Computed values

r2SCAN predicts that Ti5SnSi2 (I4/mcm, No. 140) has a ΔE_f of -0.65 eV atom⁻¹.
r2SCAN gives MoRu6Al5 (Immm, No. 71) a ΔE_f of -0.66 eV atom⁻¹.
r2SCAN gives Hf2CuAs (P21/m, No. 11) a ΔE_f of -0.70 eV atom⁻¹.
r2SCAN gives RbTi5Se8 (C2/m, No. 12) a ΔE_f of -1.42 eV atom⁻¹.
r2SCAN predicts that Cs3Pb2CuF9 (C2/m, No. 12) has a ΔE_f of -2.58 eV atom⁻¹.
r2SCAN+rVV10 gives RbBiSiTe4 (P21/m, No. 11) a ΔE_f of -0.44 eV atom⁻¹.
r2SCAN+rVV10 predicts that C4H12Br4PtS2 (P21/c) has a ΔE_f of -0.27 eV atom⁻¹.
r2SCAN gives CsEu2F8 (Cmmm) a ΔE_f of -3.47 eV atom⁻¹.
r2SCAN predicts that Hf2CrGe2 (P4/mbm, No. 127) has a ΔE_f of -0.51 eV atom⁻¹.
r2SCAN gives ErYO2Te (P21/m, No. 11) a ΔE_f of -3.29 eV atom⁻¹.
r2SCAN gives VW3Cr4 (P4/mmm, No. 123) a ΔE_f of 0.10 eV atom⁻¹.
r2SCAN gives CaRh6Zn5 (Immm, No. 71) a ΔE_f of -0.37 eV atom⁻¹.
r2SCAN+rVV10 gives CsNa2CuS2 (I4/mmm, No. 139) a ΔE_f of -1.07 eV atom⁻¹.
r2SCAN gives Nb2WMo2 (Cmcm, No. 63) a ΔE_f of -0.10 eV atom⁻¹.
r2SCAN gives KBaRhH6 (F-43m, No. 216) a ΔE_f of -0.58 eV atom⁻¹.
r2SCAN gives CoNi2InB (P4/mmm, No. 123) a ΔE_f of -0.13 eV atom⁻¹.
r2SCAN predicts that Pb4O(PO4)2 (P21/c) has a ΔE_f of -1.97 eV atom⁻¹.
r2SCAN+rVV10 gives Tl5GaI6 (C2/m, No. 12) a ΔE_f of -0.63 eV atom⁻¹.
r2SCAN gives SrMg9Cu3 (C2/m, No. 12) a ΔE_f of -0.04 eV atom⁻¹.
r2SCAN+rVV10 predicts that Ba2MgPt (P3m1, No. 156) has a ΔE_f of -0.45 eV atom⁻¹.
r2SCAN predicts that Pt2Cu2Zn7 (Imm2) has a ΔE_f of -0.30 eV atom⁻¹.
r2SCAN+U gives LiUGeO5 (C2/c) a ΔE_f of -2.67 eV atom⁻¹.
r2SCAN predicts that CrCo3P4 (Pm, No. 6) has a ΔE_f of -0.51 eV atom⁻¹.
r2SCAN gives BaLa2Zn6 (P6/mmm, No. 191) a ΔE_f of -0.28 eV atom⁻¹.